First-principles data

Compound, Case, Functional, C–H distance between the reacting atoms in the transition state [Å], H–Ru distance between the reacting atoms in the transition state [Å], C–Ru distance between the reacting atoms in the transition state [Å]
clean (0001) facet of Ru, "reaction Ru(cymene)(chd) → C16H21Ru* + H* (by C-H scission; Ru(cymene)(chd) = (1,3-cyclohexadiene)(p-cymene)ruthenium) at a full inhibitor layer of acetic acid (bound by AcOH → C2H3O2* + ½ H2; 7.6 per nm²), less one molecule per cell,, 1.57 nm² supercell", r2SCAN+rVV10, 1.67, 1.60, 2.97